Computed values

GGA-PBEsol run on orthorhombic In3Ni3LuY2 (Amm2) finished: DOS within ~0.4 eV of E_F = 0.690 states/eV per atom, enthalpy of mixing ΔH_mix from the P-62m end members YNiIn and LuNiIn = 1.246 meV per atom
CAM-B3LYP run on WMoS2SeTe (P3m1) (remark: doubtful) finished: calculated maximum bandgap in the neighbourhood of the Fermi energy = 2.208 eV, calculated energy of the lowest unoccupied state relative to the highest occupied state = 2.208 eV
HISS run on GeO2, slab model of the (001) surface, t ≈ 10 Å, outermost O atoms replaced with Te finished: calculated bandgap energy = 0.00 eV
HSE06 hybrid DFT run on Ruddlesden-Popper SnBa2O4 (I4/mmm), (100)-oriented surface, d_slab = 4.2 Å finished: calculated bandgap energy = 3.55 eV